Q: What does r2SCAN meta-GGA give for Zr6FeAl2 (space group P-62m) (spin-restricted)?
A: The bulk modulus is 108 GPa.

Task: estimate the r2SCAN meta-GGA result for Y4Pt3Hg (space group Pm).
Answer: bulk modulus 99 GPa

Task: estimate the DFT (PBE) result for PtGa (space group P213).
Answer: bulk modulus 165 GPa

Q: What does r2SCAN meta-GGA give for KRuP (space group P4/nmm)?
A: The bulk modulus is 21 GPa.

Task: estimate the r2SCAN meta-GGA result for VCrReMn (space group P4/nmm).
Answer: bulk modulus 165 GPa

Q: What does r2SCAN meta-GGA give for Gd2Pd4PtHg (space group Pmmm)?
A: The bulk modulus is 127 GPa.

Task: estimate the r2SCAN meta-GGA result for CaLu4ON4 (space group P4/nmm).
Answer: bulk modulus 169 GPa

Task: estimate the r2SCAN meta-GGA result for SrCuN (space group Cmcm).
Answer: bulk modulus 63 GPa